Calculated properties

1. TiWC [Cm]: HSEsol density of states within about 0.2 eV of the Fermi energy 0.274 states/eV per atom